Simulation summary

With HSE06 hybrid DFT, we obtain for Mn incorporated on the La sublattice in hexagonal lanthana (No. 164) (charge 0, spin 2, about C1 symmetry, nucleus: O with 1 Mn at 1.93 Å and 3 La at 2.40 to 2.43 Å, 1.93 Å from the atom with the most spin) a ¹⁷O isotropic hyperfine coupling constant of -0.28 MHz, a ¹⁷O dipolar hyperfine coupling T (A∥ = a_iso + 2T) of 2.02 MHz, a ¹⁷O nuclear quadrupole coupling e²Qq/h of -3.09 MHz, a ηQ of 0.46, a spin-up minus spin-down electron count in the atom's Voronoi cell of 0.022 electrons and a p-orbital spin population in the atom's PAW sphere of 0.003 electrons.
With r²SCAN+rVV10 on rescaled r²SCAN geometries, we obtain for interstitial Cl in RhSi (rhodium silicide) (No. 62) (a further low-energy defect structure, host Si dislodged to an off-lattice position by Cl taking its site, 6 Rh and 1 Si around the Cl atom, which lies 0.48 Å from the closest ideal Si site) (remark: not checked against measurements) an energy relative to the most stable r2SCAN site (Cl with 4 Rh and 3 Si neighbors, host Si displaced off the lattice sites) excluding zero-point energy of 0.05 eV.
Calculations on [Pt(CH2N5)(OH)(H2O)2] in aqueous solution (square planar, singlet, ligand bound by 1 ring N; ligand, in any protonation state: 5-aminotetrazolate) with ωB97M-V/SMD//B3LYP-D4 with no outer waters yield a highest occupied molecular orbital (HOMO) energy of -8.640 eV, an orbital energy of the possibly diffuse LUMO of 0.630 eV, a continuum solvation energy of -144.7 kJ/mol and an electric dipole moment of 14.58 D.
With HSE06-D3(BJ)//r²SCAN+rVV10, we obtain for the etch step (*Ge)GeH2(OH) + HCl(g) → *GeH + GeH2Cl(OH)(g) (HCl breaking the last Ge-Ge back bond) on slab of Ge(111) whose top-layer atoms are each capped with one H (periodic slab with a lateral area of 1.25 nm²) (remark: not checked against measurements) a binding energy of the reactant to the surface (negative if bound) of -0.42 eV, a relative energy of the separated products (separated reactants = 0) of -0.04 eV, a relative energy of the adsorbed product state (separated reactants = 0) of -0.36 eV and a desorption energy of the gas-phase product of 0.32 eV.